Task: estimate the r²SCAN+SOC result for Cu$_2$CdGeTe$_2$S$_2$ in C2 (remark: The undoped crystal's own electrons and holes change the coefficient by 10 μV/K or more up to 10¹⁸ per cm³ at 600 K and up to 10¹⁹ at 900 K, and the second set's often at heavier doping and lower temperature too. Those values, of which some even have their sign reversed, hang on the gap, and on giving electrons and holes the same relaxation time. r2SCAN usually makes a gap too narrow. HSE06 gives these bands a gap of 0.97 eV).
Answer: relaxation-time-normalized electrical conductivity of the undoped crystal along its most conductive axis at 300 K 0.00098 ×10¹⁸ per Ω m s, relaxation-time-normalized electrical conductivity of the undoped crystal along its most conductive axis at 600 K 0.093 ×10¹⁸ per Ω m s, relaxation-time-normalized electrical conductivity of the undoped crystal along its most conductive axis at 900 K 0.55 ×10¹⁸ per Ω m s, undoped σ/τ along the second-best conducting axis at 300 K 0.00083 ×10¹⁸ per Ω m s, undoped σ/τ along the second-best conducting axis at 600 K 0.085 ×10¹⁸ per Ω m s and undoped σ/τ along the second-best conducting axis at 900 K 0.55 ×10¹⁸ per Ω m s